Simulation summary

Formula, Symmetry, Theory, Result, measured
BiMg3O5, "P-1, triclinic", r2SCAN+rVV10, E_form -2.35 eV per atom, -
CoPtGa2O6, "Ibca, orthorhombic", HSE, E_form -1.43 eV per atom, -
γ-iron(III) oxide-hydroxide, "Cmc2_1, orthorhombic", r2SCAN+U+rVV10, K0 101 GPa, FeO(OH) (phase not stated): bulk modulus 111 GPa
Co2As2O5, "P-1, triclinic", r2SCAN+U, computed lowest direct bandgap 2.81 eV, -
RbCeHgO3, "Cm, monoclinic", r²SCAN, net magnetic moment μ 0.00 μB per atom, -
GeB2Se5, "I4_1/a, tetragonal", r2SCAN+rVV10, V/N 27.0 Å³/atom, -
MgVSe2, "Pmma, orthorhombic", r2SCAN+rVV10, V/N 19.3 Å³/atom, -
NiTeO4, "Pnc2, orthorhombic", PBE0, largest local moment 1.72 Bohr magnetons; Js 0.00 T; energy of the lowest non-ferromagnetic order relative to the ferromagnetic state -10 meV per magnetic atom, -